Computed values

ordered Zn0.2Cd0.2Hg0.6S0.2Te0.8 (space group Cm, #8) / r²SCAN+D3(BJ)-ATM / energy of mixing ΔE_mix (reference states: Cd2Hg3STe4 and Zn2Hg3STe4, both in space group Cm) 2.586 meV atom⁻¹